FeNi₄ (Immm) | MACE-MPA-0 (machine-learned potential) (remark: without LO-TO splitting) | highest optical phonon frequency at Γ 245 cm⁻¹
PtCd₅ (P-6m2) | HISS | calculated VBM–CBM gap 0.00 eV
HfPtGe (P-62m) | LDA (remark: doubtful: it includes the strain energy of another functional's geometry) | heat of formation -0.92 eV atom⁻¹
Sc₄HfCd (P4/mmm) | r²SCAN | heat of formation -0.07 eV atom⁻¹